Calculated properties

G0W0@ωB97X-D3(BJ)//ωB97X-D3(BJ) predicts that gaseous Mo(O2CH) (name: (formato)molybdenum) (remark: not checked against measurements) has an ionisation energy of occupied level 13, counted from the highest, degenerate levels grouped of 32.8 eV.
HSE06 predicts that polar orthorhombic (Pca21) HfO2 with Sc on 3.12% of the cation sites and V on 3.12% of the cation sites (stress-free, one quasi-random Hf30ScVO64 cell, single domain, axis 1 the long one and 3 along the polarization as counted from fluorite) (remark: not checked against measurements) has a stiffness coefficient C11 of 308 GPa, a stiffness coefficient C22 of 401 GPa, a stiffness coefficient C33 of 396 GPa, a stiffness coefficient C23 of 126 GPa, a stiffness coefficient C13 of 84 GPa and a stiffness coefficient C12 of 117 GPa.
r2SCAN+rVV10 gives the band of the Si-O stretch of OH bonded to Si (mixed with the Si-O stretch of O bonded to Hf and Si; one mode per cell) at the reacting site before the step (O)2Hf(NEtMe)2* + H2O → (O)2Hf(NEtMe)(OH)* + HNEtMe (earlier: Hf(NEtMe)4 binds at O-H and loses NEtMe as HNEtMe, then the grafted group loses NEtMe as HNEtMe to another O-H) on amorphous SiO2 with a surface OH density of 4.1 nm⁻² (1.5 nm² cell) (remark: not checked against measurements; one small patch, and a learned potential made the glass) a surface-normal component of the infrared intensity per cell of 16 km/mol.
LDA gives a perovskite cell of 8 SrTiO3 units with 4 of its strontium atoms replaced by calcium (one quasi-random cell, (111) film at +2% biaxial strain, space group P1) (remark: not checked against measurements) a calculated bandgap of 2.10 eV.
r2SCAN gives germanium diffusion by exchange with a vacancy in ZrC (space group No. 225) (on C's site, paired with a vacancy of C) a m_Ge, lowest-energy state of 0 Bohr magnetons, a relaxation volume Ω_rel of the lowest-energy state of 14.4 Å³ and a nearest germanium-zirconium separation in the lowest-energy state of 2.51 Å.
ωB97X-D3(BJ) predicts that the pre-reaction complex of the gas-phase ligand exchange Hf(CH3)I3 + Al(CH3)3 → Hf(CH3)2I2 + Al(CH3)2I (singlet) has an Al–I separation for the bond created by the reaction of 4.51 Å and a Mayer bond order of the new Al–I bond made by the reaction of 0.00.
PBEsol on HSE06 geometries predicts that strontium at the gallium position in alpha-GaN (charge 0, spin 1/2, about Cs symmetry, nucleus: Ga with 4 N at 1.93 to 1.95 Å, 3.29 Å from the atom with the most spin) (remark: the isotropic part lacks core polarization) has an isotropic hyperfine parameter a(⁶⁹Ga) of -9.23 MHz and a ⁶⁹Ga anisotropic hyperfine parameter b (A∥ = a + 2b) of 0.41 MHz.
HSE06 predicts that H interstitial in 4:1:1 (In:Sn:Zn) amorphous In-Sn-Zn oxide (remark: a learned potential made the glass; probably too shallow; leaves out levels buried in the valence band) has a σ_sites of the occupied KS H level, charge -1 of 0.15 eV.
rev-vdW-DF2 predicts that atomic H adsorbed on Si-terminated TaSi2(10-12) precovered with 5.9 Si per nm² (1.53 nm² cell) (remark: the search may have missed a lower arrangement of the layer) has a shortest H-Si distance (adsorbate H, surface Si) of 1.50 Å.
ωB97M-V/C-PCM//B3LYP-D4 gives water attack on B(OH)2–OSi(OH)3 with B–O bond rupture in the aqueous phase (molecular model of borosilicate glass) (2 further explicit waters, in pure water, associative path) (remark: this method missed its lab check) a ΔG‡ at 25 °C (maximum rise in G from the reactants or any prior minimum) of 85.3 kJ/mol and a log10 of the Eyring rate constant per bond (s⁻¹) in pure water at 25 °C of -2.1.
B2GP-PLYP-D3(BJ)//ωB97X-D3(BJ) predicts that the gas-phase dissociative ionization e⁻ + Pt(CO)3(SMe2) → Pt(CO)3⁺ + Me2S + 2 e⁻ (remark: not checked against measurements) has a thermochemical threshold at 0 K of 9.30 eV.
r2SCAN predicts that the boron vacancy in h-BN (space group No. 194) (net spin 1 μB at charge -2 and 0 μB at charge -3, in a metastable form at charge -2) (remark: an unsure charge correction) has a mass-weighted structural difference ΔQ = (Σ m_i ΔR_i²)^½ between charge states -2 and -3 of 4.79 amu^½ Å and a largest atomic displacement between the -2 and -3 charge states of 0.85 Å.
r2SCAN+rVV10 with HSE06 band edges gives Mo on Cd's site in Mg3CdTe4 (space group P-43m) (an ordered alloy) (remark: such peaks were too low in GaN) a PL peak position for radiative hole capture by the 0 charge state of 1.73 eV.
transition-state theory on r2SCAN+rVV10 predicts that the reaction Si-CH3 + H2S → Si-SH + CH4 of one molecule with one Si-CH3 bond in low-k organosilicate glass (SiCOH) with a 1:3 CH3:Si ratio (Si30C10O55H30 supercell) (at one 1.83 Å bond picked as typical, with the attacked Si bonded to 3 O and 1 C, and the leaving C to 3 H and 1 Si at angles of 110°, 111° and 112° to the bond) (remark: not checked against measurements; the glass is a bond-switching model; may be several orders of magnitude too high; no tunnelling or back reaction) has a log10(k/s⁻¹) at 25 °C, with the molecule already next to the bond of -34.4 and a decadic logarithm of the rate in s⁻¹, normalised per bond, with the dissolved molecules in equilibrium with 1 bar of gas at 25 °C of -34.7.
optB88-vdW//rev-vdW-DF2 predicts that CH3CH2I adsorbed on Ru(0001) precovered with 2.9 tmm per nm² (1.02 nm² cell, tmm: trimethylenemethane) (remark: the same calculation in rev-vdW-DF2 missed its lab check on clean surfaces) has an adsorption energy E_ads (negative = bound) of -0.47 eV.
r2SCAN gives the antipolar Pbca phase of Hf0.5Zr0.5O2 with Ba and W substituted on 3.12% and 3.12% of the cation sites, respectively (stress-free, one quasi-random Hf15Zr15BaWO64 cell) (remark: not checked against measurements) an energy relative to the polar orthorhombic Pca2_1 phase of -14.3 meV per formula unit.